compound, symmetry, theory, remark, excess enthalpy over a mechanical mixture of P-62m La6InGe2 and P-62m La6InPb2 [meV/atom]
La6InPbGe (lanthanum indium lead germanide), #174, mBEEF, doubtful: it includes the strain energy of another functional's geometry, 0.787